According to r2SCAN+rVV10//rev-vdW-DF2, SiH<sub>2</sub>CH<sub>3</sub>* dissociation into CH<sub>3</sub>* and SiH<sub>2</sub>* on Ni(111) (remark: not checked against measurements) has a reaction energy for separately adsorbed reactants and products of 0.47 eV. At the rev-vdW-DF2 level, the reaction CN* → C* + N* on Si-terminated PtSi(011) (axes b < a < c) (remark: this method missed its lab check; the surface itself rearranges; a much lower path may exist) shows an activation barrier relative to the adsorbed reactant of 3.73 eV. According to rev-vdW-DF2, the Co(CH<sub>2</sub>CHCH<sub>2</sub>)(CO)<sub>3</sub>* + O* → Co(CH<sub>2</sub>CHCH)(CO)<sub>3</sub>* + OH* step on the (0001) surface of Co (remark: this method missed its lab check) has an activation energy relative to the separately adsorbed reactants of 1.07 eV. At the RPBE//rev-vdW-DF2 level, the dissociation of adsorbed CH<sub>3</sub>O into adsorbed CH<sub>3</sub> and O on Mo(111) shows an activation barrier relative to the adsorbed reactant of 1.34 eV. According to scalar-relativistic CCSD(T), a single gas-phase pair of neutral Ti and Cs atoms (lowest electronic state found, relative to the separate atoms) (remark: not checked against measurements; less sure, as one determinant describes the pair poorly) has a pair interaction energy at an interatomic distance of 2.4 Å of 1.149 eV and a pair interaction energy at an interatomic distance of 2.6 Å of 0.582 eV. According to ωB97X-D3(BJ), the transition state of the gas-phase reaction Ti(N(CH3)2)4 + Si(OH)(NH2)3 → Ti(OSi(NH2)3)(N(CH3)2)3 + HN(CH3)2 (singlet path; second reactant: a molecular model of a silanol on nitride; surface modeled: silicon nitride) has a H···N separation in the nascent bond of 1.52 Å and a BO_Mayer(H–N) of the forming bond of 0.19. According to PBEsol ΔSCF on r2SCAN geometries, the Li<sub>i</sub> defect in wurtzite ZnO [#186] (charge +1, atom: O with 1 Li at 1.92 Å and 4 Zn at 2.01 to 2.05 Å, 1.9 Å from the defect) (remark: such values missed their lab check) has a change in oxygen 1s binding energy from its perfect-crystal value of 0.54 eV. According to r2SCAN meta-GGA, substitutional Sn on the Ta site in amorphous TaC (mean over sites) (remark: a learned potential made the glass) has a Bader charge of Sn of 0.68 e, an atomic volume of Sn from Bader analysis of 17.4 Å^3, a μ(Sn) of 0.0 Bohr magnetons and a nearest-neighbour distance from Sn of 2.35 Å. At the r2SCAN+rVV10 level, the clean p(2×2)-reconstructed Si(100) surface with asymmetric (buckled) dimers after uptake of 1.7 Cl atoms/nm² (1.18 nm² cell) shows a mean Bader charge per added chlorine atom bonded to 1 Si of -0.78 e and a d_Cl-Si (avg.), added Cl bound to 1 Si of 2.071 Å. According to r2SCAN+rVV10, the reaction O-H* + PH3 → O-PH2* + H2 on amorphous Al<sub>2</sub>O<sub>3</sub> surface with an OH density of 7.2 nm⁻² (1.11 nm² cell) (remark: not checked against measurements; one patch of a glass that a learned potential made; other bonds change too; the slab has a lower form) has a reaction energy with the products still adsorbed, referenced to the separated reactants of -0.18 eV, a ΔE<sub>r</sub> for non-interacting reactants going to non-interacting products of -0.11 eV and an energy required to desorb the gaseous product of 0.07 eV. At the ωB97M-V//PBE0-D3(BJ) level, the gas-phase reaction ZrCl(OH)3 → ZrCl(OH)2 + OH (remark: not checked against measurements) shows a ΔH<sub>diss</sub>(298 K) of the bond of 521.6 kJ/mol, a Gibbs free energy change of the reaction at 298 K and 1 bar of 479 kJ/mol, a Gibbs free energy change of the reaction at 500 K and 1 bar of 451 kJ/mol and a Gibbs free energy change of the reaction at 700 K and 1 bar of 425 kJ/mol. At the r2SCAN+rVV10 level, the reaction Si-N + NH3 → Si-NH2 + H-N of one molecule with one Si-N bond in Si<sub>3</sub>N<sub>4</sub> in non-crystalline form (at one 1.74 Å bond picked as typical, with the attacked Si bonded to 4 N, and the leaving N to 3 Si at angles of 109° and 130° to the bond) (remark: this method missed its lab check on reaction energies; a learned potential made the glass; other bonds change too; the attacked bond doesn't fully break) shows a net reaction energy E<sub>rxn</sub> (reference: molecule in vacuum and empty glass matrix, negative values favorable) of 1.57 eV. According to optB88-vdW//rev-vdW-DF2, the reaction Al(N(CH3)2)* → Al* + N(CH3)2* on Al-terminated Al3Ti(110) (remark: the same calculation in rev-vdW-DF2 missed its lab check) has an activation barrier relative to the adsorbed reactant of 0.63 eV. According to DFT (PBEsol), TiO<sub>2</sub> in the rutile structure with Zr occupying 1 of the Ti sites in 8 formula units ((101) film clamped to the lattice of RuO2, space group P-1, the ideal rutile cell's axes) (remark: not checked against measurements; functionals disagree on whether it's polar; for one orientation of the dopants; undoped rutile TiO2 comes out much too soft; includes local shifts around the defects) has a point-charge polarization with formal ionic charges of 0.0 μC/cm². At the r2SCAN+rVV10//rev-vdW-DF2 level, the IrF<sub>5</sub> adsorbate on Ir(111) (remark: the same calculation in rev-vdW-DF2 missed its lab check on binding energies) shows a harmonic ΔG<sub>ads</sub> at 200 °C, 10 Pa of -2.85 eV, a harmonic ΔG<sub>ads</sub> at 300 °C, 10 Pa of -2.56 eV and a harmonic ΔG<sub>ads</sub> at 400 °C, 10 Pa of -2.27 eV. According to ωB97M-V//ωB97X-D3(BJ), the gas-phase dissociation CH2=CHCN⁻ → CHCHCN + H⁻ (parent molecule: acrylonitrile) (remark: not checked against measurements; more diffuse functions might bind the anion more; the ion is at best metastable; a dipole-bound anion wouldn't show in this basis) has a D(0 K) of 4.05 eV.